| crystal | space group | case | functional | result | expt. |
|---|---|---|---|---|---|
| PbBi30TcSe40S8 | P1 | - | r2SCAN+rVV10 | energy of formation -0.35 eV per atom | - |
| AgTaO3 | C2/m | - | r²SCAN | energy of formation -2.23 eV per atom | - |
| Li3Cu2Al5S10 | I-42d | - | r²SCAN | calculated band gap 2.46 eV | - |
| Be2Sn3Se3S3Cl4 | P-1 | (01-1) surface | r²SCAN | surface energy 0.18 J/m² | - |
| Ni4GaSi7 | R3m | - | r²SCAN | net moment 0.00 μB per atom | - |
| sulvanite Cu3TaS4 | - | carriers: holes | HSE06 with spin-orbit coupling where it matters, at 300 K | density-of-states mass of the holes in HSE06 1.27 mₑ | - |
| Cu3Sb | P2_1/c | - | r²SCAN | volume 16.9 Å³ per atom | - |
| InSbSe3 | P321 | - | vdW-DF-cx | density 5.79 g/cm³; energy above competing phases 12 meV/atom | InSbSe3 (α, orthorhombic): density 6.11 g/cm³ (calculated from lattice parameters) |